Computed values

- copper (Fm-3m), freestanding (111) thin film (t = 1.86 nm), thickness: 9 atomic layers, top-side adsorbate: ordered F at 9 atoms/nm², temperature: 300 K, transport direction: [10-1], partitioning: atomic-sphere projection: r2SCAN G_layer/G_total (ballistic, layer 6 from the top) 11.4 %, G_layer/G_total (ballistic, layer 7 from the top) 11.5 %, G_layer/G_total (ballistic, layer 8 from the top) 10.9 %, G_layer/G_total (ballistic, layer 9 from the top) 11.1 %
- cobalt disilicide (Fm-3m), freestanding (111) thin film (t = 4.91 nm), 48 atomic layers, Si termination top and bottom, bulk-truncated d12(Si–Co) = 0.77 Å, 300 K, I ∥ [10-1], site-projected within atomic spheres: r2SCAN proportion of the total ballistic conductance G_bal in atomic plane 13 from the top (a plane of silicon) 0.6 %, proportion of the total ballistic conductance G_bal in atomic plane 14 from the top (a plane of cobalt) 4.5 %, proportion of the total ballistic conductance G_bal in atomic plane 15 from the top (a plane of silicon) 0.6 %, proportion of the total ballistic conductance G_bal in atomic plane 16 from the top (a plane of silicon) 0.6 %, proportion of the total ballistic conductance G_bal in atomic plane 17 from the top (a plane of cobalt) 4.7 %, proportion of the total ballistic conductance G_bal in atomic plane 18 from the top (a plane of silicon) 0.6 %